Q: What does Boltzmann equation in PET-MAD, on a structure that the potential relaxed and DFT didn't give for Y4Ni3ZrO14 (R-3m, No. 166) (temperature: 300, grain: 50)?
A: The κl,avg (grain size 50 nm, 300 K, MLIP-BTE) is 2.39 W m-1 K-1.

Task: estimate the Boltzmann equation in PET-MAD, on a structure that the potential relaxed and DFT didn't result for BaMg2P2 (P-3m1, No. 164) (temperature: 300, grain: 50).
Answer: κl,avg (grain size 50 nm, 300 K, MLIP-BTE) 3.14 W m-1 K-1

Q: What does Boltzmann equation in PET-MAD, on a structure that the potential relaxed and DFT didn't give for Cu6Sc3In2AlO12 (P-31m, No. 162) (temperature: 300, grain: 50)?
A: The κl,avg (grain size 50 nm, 300 K, MLIP-BTE) is 6.16 W m-1 K-1.

Q: What does Boltzmann equation in PET-MAD, on a structure that the potential relaxed and DFT didn't give for AgGaSi2AsP3 (P1, No. 1) (temperature: 300, grain: 50)?
A: The κl,avg (grain size 50 nm, 300 K, MLIP-BTE) is 2.96 W m-1 K-1.

Task: estimate the Boltzmann equation in PET-MAD, on a structure that the potential relaxed and DFT didn't result for WO2 (Pnma, No. 62) (temperature: 300, grain: 50).
Answer: κl,avg (grain size 50 nm, 300 K, MLIP-BTE) 7.40 W m-1 K-1

Task: estimate the Boltzmann equation in PET-MAD, on a structure that the potential relaxed and DFT didn't result for PbCu6O8 (Fm-3m) (temperature: 300, grain: 50).
Answer: κl,avg (grain size 50 nm, 300 K, MLIP-BTE) 5.09 W m-1 K-1